Simulation summary

| Crystal | Symmetry | System | Functional | Remark | Result |
|---|---|---|---|---|---|
| triclinic C9H8ClNO3 | P-1 | - | r²SCAN+D3(BJ) | doubtful | hole mass (harmonic mean over directions) 4.224 m_e |
| monoclinic NaTaI6 | C2/m | under biaxial strain of +1% in the (010) plane | DFT-LDA | - | theoretical smallest direct gap 0.991 eV |
| tetragonal EuRu2SiP | I4mm | - | r²SCAN | - | magnetic moment 1.35 μB per atom |
| trigonal In4Al2N3As3 | P3m1 | - | r²SCAN | - | volume 19.7 Å³ per atom |